| compound | space group | case | functional | remark | result |
|---|---|---|---|---|---|
| ordered W0.25Mo0.75S2 | Pmm2 | Fe at the Mo position (site 3 of 3), 1 in 6 | PBE+D3(BJ) | - | lattice parameter along the a axis 3.149 Å; lattice parameter b 12.03 Å; c-axis length 5.454 Å; ⟨d_NN⟩ (dopant site, 6-fold coordination) 2.324 Å; atomic volume change ΔΩ/Ω_0 -0.553 % |
| ordered ZnSe0.2Te0.8 | I-4 | (1 0 0)-oriented surface, 18.9 Å film | PET-MAD-S 1.6 (machine-learned potential) | - | surface energy 0.6 J/m² |
| FeCoNi intermetallic | P2/m | (0 0 1)-oriented surface, 6.1 Å film | vdW-DF | doubtful: it includes the strain energy of another functional's geometry | surface energy 2.4 J/m² |
| ordered PdSn0.5Ge0.5 | Pmn21 | (1 0 0)-oriented surface, 3.6 Å film | PBEsol | doubtful | DOS within ~0.2 eV of E_F 0.770 states/eV per atom |
| Na6ZnGe2 (sodium zinc germanide) | C2/m | (0 1 0)-oriented surface, 5.2 Å film | PBEsol | - | work function φ 2.3 eV |
| PdAl2 | Fm-3m | (111) surface, 10.3 Å film | PBE | doubtful | DOS within ~0.2 eV of E_F 0.479 states/eV per atom |
| δ′-Ti2N | I41/amd | (001) surface, 4.4 Å film | PBEsol | - | surface energy 2.0 J/m² |
| CuFeCl4 (copper iron chloride) | C2/m | - | rev-vdW-DF2 | - | volume 21 Å3/atom |